WFe2 (space group P63/mmc), (10-11) surface, ending in half a plane of Fe over 2 Fe by r²SCAN => specific surface energy 2.90 J m⁻²
O8 Sr1 V3 (space group C2/m, monoclinic) by r²SCAN+U => energy above the ground-state hull 10 meV per atom, D_calc 3.62 g/cc